First-principles data

formula  space group  method  result
CaNiCu  Cm  r2SCAN  elastic modulus c11 119 GPa; elastic modulus c12 49.8 GPa; elastic modulus c13 35.0 GPa; elastic modulus c22 145 GPa; elastic modulus c23 76.1 GPa; elastic modulus c33 130 GPa
cubic SrMn7O12  -  r²SCAN+U  elastic modulus c11 301 GPa; elastic modulus c12 144 GPa; elastic modulus c44 84.3 GPa